DFT results

compound; space group; case; functional; remark; result
LiSrP; #129; -; DFT-r2SCAN; -; mean electron mass 0.26 m_e
AgRu7; P4/mmm; on the lattice of AgCu7; r²SCAN+SOC; -; density of states within about 0.2 eV of the Fermi level 0.812 states/eV per atom
HfNiCuIn; #216; -; DFT-HSE06; doubtful: it includes the strain energy of another functional's geometry; energy of formation -0.38 eV/atom
ordered Si₀.₅Ge₀.₅; #51; -; MS2; -; volume 21.4 Å³/atom
ZnBr₃; #5; lattice parameters set to CdBr₃ values; DFT-HSE06; doubtful: it relaxed to a cell whose proportions differ from the given one's by over 8%; lowest optical phonon at the zone centre (negative if imaginary) 20.79 cm⁻¹
Sc₂ZrCu₃; #123; -; DFT-HSE06; doubtful: it includes the strain energy of another functional's geometry; energy of formation -0.20 eV/atom
Sc₂Rh₃In₂; #166; -; r²SCAN+SOC; -; energy of formation -0.83 eV/atom
YZrB₄; #191; (1,1) superlattice; HSE12s; -; "density of states within about 0.4 eV of the Fermi level 0.194 states/eV per atom; shear modulus (Hill average) 215.7 GPa; Young's modulus (Hill average) 482.2 GPa; elastic constant C11 514.2 GPa; elastic constant C12 41.71 GPa; elastic constant C13 92.35 GPa"